{"formula": "(010)-oriented AlB3N2P2 surface", "sg": "Cm", "case": "7.6 Å film", "xc": "rSCAN", "valence band maximum below the vacuum level [eV]": 5.04}
{"formula": "(001)-oriented FeB-type titanium monosilicide surface", "case": "10.0 Å film", "xc": "LDA", "remark": "doubtful: it includes the strain energy of another functional's geometry", "surface energy [J/m²]": 2.84}
{"formula": "InGaSb2", "sg": "P3m1", "case": "(11-20) surface, 4.5 Å film", "xc": "LDA", "valence band maximum below the vacuum level [eV]": 5.20}
{"formula": "TaSn2S3Se3", "sg": "Cm", "xc": "PBE+D3(BJ)", "avg. interlayer spacing [Å]": 5.841}
{"formula": "AgCuIn4", "sg": "I422", "xc": "PET-OMAD-S (machine-learned potential)", "G_Hill [GPa]": 16.68, "aggregate Young's modulus Y (VRH) [GPa]": 46.15, "c11 [GPa]": 92.01, "c12 [GPa]": 49.97, "c13 [GPa]": 53.87, "c33 [GPa]": 92.02}
{"formula": "Sc3InGa2N6", "sg": "Cm", "case": "mercury incorporated on the indium sublattice (Hg_In), 1 in 4", "xc": "LDA", "remark": "doubtful: it includes the strain energy of another functional's geometry", "substitution energy [eV]": 3.08}
{"formula": "C11b Cr2Al", "sg": "I4/mmm", "xc": "PBEsol", "average DOS within approximately ±0.4 eV of the Fermi level [states/eV per atom]": 0.804}
{"formula": "PdCuP", "sg": "P-62m", "xc": "r²SCAN", "average DOS within approximately ±0.4 eV of the Fermi level [states/eV per atom]": 0.386}
{"formula": "GaP3O9 (gallium metaphosphate)", "sg": "Cc", "xc": "r2SCAN+D3(BJ)", "remark": "doubtful: it includes the strain energy of another functional's geometry", "ΔEf [eV atom⁻¹]": -2.21}
{"formula": "ordered Na0.5K0.5Cl", "sg": "P4/mmm", "case": "neutral sodium vacancy (V_Na), 32-atom cell", "xc": "r²SCAN", "average outward relaxation of the first-neighbor shell around the defect [Å]": 0.305, "maximum change in position of a host atom [Å]": 0.347}
{"formula": "ThTc2Si2", "sg": "I4/mmm", "case": "strontium incorporated on the thorium sublattice (Sr_Th), under +1.6% of biaxial strain in the (001) plane (on the ordered crystal's own axes), 1 in 5", "xc": "r²SCAN", "substitution energy [eV]": 1.64}
{"formula": "Si3C", "sg": "P3m1", "case": "neutral silicon vacancy (V_Si) (site 1 of 9), 36-atom cell, C-rich", "xc": "WC", "remark": "doubtful: it includes the strain energy of another functional's geometry", "ΔEf [eV]": -0.51}
{"formula": "(100)-oriented rutile vanadium dioxide surface", "case": "4.5 Å film", "xc": "PBEsol", "nearest-neighbor distance averaged over all atoms [Å]": 1.786, "z_max − z_min of the slab's atomic positions [Å]": 4.138, "separation of the closest pair of atoms [Å]": 1.783}
{"formula": "MgPbTi2O6", "sg": "I4mm", "xc": "MACE-MPA-0 (machine-learned potential)", "ΔEf [eV atom⁻¹]": -2.69}
{"formula": "TaNb5N6", "sg": "Pmm2", "xc": "PBE", "lattice parameter a [Å]": 2.953, "lattice parameter b [Å]": 8.643, "c-axis length [Å]": 5.116}
{"formula": "TaNi2", "sg": "I4/mmm", "case": "(110) surface, 9.0 Å film", "xc": "PBE", "work function [eV]": 4.67}